First-principles data

Compound	Symmetry	Theory	Result
Li3W(PO4)2	C2/m, #12	r2SCAN+U	field gradient Vzz (W) 9.03 ×10²¹ V/m²; field gradient's asymmetry (W) 0.73; field gradient Vzz (P) -2.64 ×10²¹ V/m²; field gradient's asymmetry (P) 0.01
LaZrSbO6	P-31c, #163	r2SCAN	field gradient Vzz (La) -3.11 ×10²¹ V/m²; field gradient's asymmetry (La) 0.00; quadrupole coupling size (La) 15.5 MHz; highest NQR line (La) 3.32 MHz; field gradient Vzz (Zr) 6.89 ×10²¹ V/m²; field gradient's asymmetry (Zr) 0.00
Ti2NbV2B6	Cmmm, #65	r2SCAN	field gradient Vzz (Ti) 1.40 ×10²¹ V/m²; field gradient's asymmetry (Ti) 0.72; quadrupole coupling size (Ti) 8.34 MHz; highest NQR line (Ti) 1.69 MHz; field gradient Vzz (Nb) 4.05 ×10²¹ V/m²; field gradient's asymmetry (Nb) 0.12
ReGe2	C2/m, #12	r2SCAN	field gradient Vzz (Re) -20.2 ×10²¹ V/m²; field gradient's asymmetry (Re) 0.53; quadrupole coupling size (Re) 946 MHz; highest NQR line (Re) 271 MHz
V2Ni9Sb	P4/mmm, #123	r2SCAN	field gradient Vzz (V) 0.58 ×10²¹ V/m²; field gradient's asymmetry (V) 0.00; quadrupole coupling size (V) 0.725 MHz; highest NQR line (V) 0.155 MHz; field gradient Vzz (Sb) 4.28 ×10²¹ V/m²; field gradient's asymmetry (Sb) 0.00
Zn2GeF8	C2/m, #12	r2SCAN	field gradient Vzz (Zn) -3.74 ×10²¹ V/m²; field gradient's asymmetry (Zn) 0.32; quadrupole coupling size (Zn) 11.0 MHz; highest NQR line (Zn) 3.25 MHz; field gradient Vzz (Ge) 2.64 ×10²¹ V/m²; field gradient's asymmetry (Ge) 0.14
LiPdIO6	P-31c	r2SCAN	field gradient Vzz (Li) -0.025 ×10²¹ V/m²; field gradient's asymmetry (Li) 0.00; quadrupole coupling size (Li) 0.024 MHz; highest NQR line (Li) 0.012 MHz; field gradient Vzz (I) 6.24 ×10²¹ V/m²; field gradient's asymmetry (I) 0.00
LaNb2O6Cl	Pnma, #62	r2SCAN	field gradient Vzz (La) 9.04 ×10²¹ V/m²; field gradient's asymmetry (La) 0.75; quadrupole coupling size (La) 45.0 MHz; highest NQR line (La) 9.06 MHz; field gradient Vzz (Cl) -4.97 ×10²¹ V/m²; field gradient's asymmetry (Cl) 0.61
Y2Ni4Ga3	Cmce, #64	r2SCAN	field gradient Vzz (Y) 4.11 ×10²¹ V/m²; field gradient's asymmetry (Y) 0.38
Na5BrCl4	R-3m, #166	r2SCAN	field gradient Vzz (Br) 3.83 ×10²¹ V/m²; field gradient's asymmetry (Br) 0.00; quadrupole coupling size (Br) 28.6 MHz; highest NQR line (Br) 14.3 MHz
RaZnH4	Pnma, #62	r2SCAN	field gradient Vzz (Ra) -7.87 ×10²¹ V/m²; field gradient's asymmetry (Ra) 0.32; field gradient Vzz (Zn) -2.62 ×10²¹ V/m²; field gradient's asymmetry (Zn) 0.04; quadrupole coupling size (Zn) 7.72 MHz; highest NQR line (Zn) 2.32 MHz
ScNi4Ge2	P42/mnm, #136	r2SCAN	field gradient Vzz (Sc) -0.84 ×10²¹ V/m²; field gradient's asymmetry (Sc) 0.53; quadrupole coupling size (Sc) 4.46 MHz; highest NQR line (Sc) 0.927 MHz; field gradient Vzz (Ni) -1.03 ×10²¹ V/m²; field gradient's asymmetry (Ni) 0.68
Sc2InN	Cmcm, #63	r2SCAN	field gradient Vzz (In) 9.72 ×10²¹ V/m²; field gradient's asymmetry (In) 0.09; quadrupole coupling size (In) 181 MHz; highest NQR line (In) 30.2 MHz; field gradient Vzz (N) 0.20 ×10²¹ V/m²; field gradient's asymmetry (N) 0.18
YPuAs2	R-3m, #166	r2SCAN	field gradient Vzz (Y) -0.40 ×10²¹ V/m²; field gradient's asymmetry (Y) 0.64; field gradient Vzz (As) 0.60 ×10²¹ V/m²; field gradient's asymmetry (As) 0.47; quadrupole coupling size (As) 4.49 MHz; highest NQR line (As) 2.32 MHz
La2AgAuSi2	P-6m2, #187	r2SCAN	field gradient Vzz (La) -2.04 ×10²¹ V/m²; field gradient's asymmetry (La) 0.00; quadrupole coupling size (La) 10.2 MHz; highest NQR line (La) 2.18 MHz; field gradient Vzz (Ag) 21.7 ×10²¹ V/m²; field gradient's asymmetry (Ag) 0.00
TlGdMo2O8	P-3m1	r2SCAN	field gradient Vzz (Mo) 0.79 ×10²¹ V/m²; field gradient's asymmetry (Mo) 0.00; quadrupole coupling size (Mo) 0.418 MHz; highest NQR line (Mo) 0.125 MHz